First-principles data

TaW2Sn (Ama2) | vdW-DF-cx | electronic density of states near the Fermi level (within about 0.2 eV): 0.460 states/eV per atom
LaMnO6Sb (P312, No. 149) | LMBJ | net spin moment: 0.33 μB per atom
Ge2NbNi2 (I4/mmm, No. 139) | HSE06 | enthalpy of formation: -0.33 eV per atom
D022 Mn3Ga (I4/mmm), at 4 GPa | BEEF-vdW | net spin moment: 1.31 μB per atom; vs measured: Mn3Ga (D022, I4/mmm) at ambient pressure: saturation moment per atom = 0.26 μB
Ga3Pd2RhY3 (P-62m, No. 189) | r2SCAN | enthalpy of formation: -0.93 eV per atom
C14H14N4O6 (P-1, No. 2) | HSE06+BSE | lowest direct exciton binding energy: 1.619 eV
AsIr2LaSi (I4mm, No. 107) | LAK | electronic density of states near the Fermi level (within about 0.2 eV): 0.348 states/eV per atom
Co2Cu7Sn3 (Imm2, No. 44) | LDA | net spin moment: 0.00 μB per atom